Ca₂IrO₆Zn (space group #12)
functional: DFT (PBEsol)
formation energy per atom: -1.85 eV atom⁻¹

GaInP₂ (space group #160), R3m-type order, 25% pairs of dissimilar atoms
functional: DFT (PBEsol)
formation energy per atom: -0.27 eV atom⁻¹